{"formula": "reaction of SiH₂ClCH₃ with H₂ to form SiH₃Cl and CH₄ in the gas phase", "xc": "r2SCAN-D4//ωB97X-D3(BJ)", "remark": "the same calculation in ωB97M-V missed its lab check on activation energies", "ΔH‡(298 K) relative to separated reactants on the singlet surface [kJ/mol]": 258.1}
{"formula": "gas-phase protolysis SiCl(CH3)3 + CH3C(O)OH → Si(CH3)3(OC(CH3)(O)) + HCl", "xc": "CCSD(T)//ωB97X-D3(BJ)", "remark": "the same calculation in ωB97M-V missed its lab check on activation energies", "ΔH‡(298 K) relative to separated reactants on the singlet surface [kJ/mol]": 92.1}
{"formula": "reaction of NbH₂Cl₃ with H₂ to form NbH₃Cl₂ and HCl in the gas phase", "xc": "ωB97M-V//ωB97X-D3(BJ)", "remark": "this method missed its lab check on activation energies", "ΔH‡(298 K) relative to separated reactants on the singlet surface [kJ/mol]": 116.0}
{"formula": "protolysis reaction PtCl₂(CO)₂(g) + (CH₃)₂NNH₂(g) → Pt(CH₃N(CH₃)NH)Cl(CO)₂(g) + HCl(g)", "xc": "PW6B95-D3(BJ)//ωB97X-D3(BJ)", "remark": "the same calculation in ωB97M-V missed its lab check on activation energies", "ΔH‡(298 K) relative to separated reactants on the singlet surface [kJ/mol]": 136.5}
{"formula": "gas-phase protolysis TaH3Cp2 + HBr → TaH2Cp2Br + H2", "xc": "r2SCAN-D4//ωB97X-D3(BJ)", "remark": "the same calculation in ωB97M-V missed its lab check on activation energies", "ΔH‡(298 K) relative to separated reactants on the singlet surface [kJ/mol]": 48.1}
{"formula": "formation of RhH(CH₂CHCH₂)(SiCl₃)(CO)₂ from Rh(CH₂CHCH₂)(CO)₂ and SiHCl₃ by gas-phase oxidative addition", "xc": "PW6B95-D3(BJ)//ωB97X-D3(BJ)", "remark": "the same calculation in ωB97M-V missed its lab check on activation energies", "ΔH‡(298 K) relative to separated reactants on the singlet surface [kJ/mol]": 2.8}
{"formula": "reaction of Ta(OH)I₄ with H₂O to form Ta(OH)₂I₃ and HI in the gas phase", "xc": "ωB97M-V//ωB97X-D3(BJ)", "remark": "this method missed its lab check on activation energies", "ΔH‡(298 K) relative to separated reactants on the singlet surface [kJ/mol]": 0.7}
{"formula": "the gas-phase ligand exchange W(CH3)6 + BH3 → WH(CH3)5 + BH2CH3", "xc": "PW6B95-D3(BJ)//ωB97X-D3(BJ) (ωB97X-V for some structures)", "remark": "not checked against measurements", "ΔH‡(298 K) relative to separated reactants on the singlet surface [kJ/mol]": -11.4}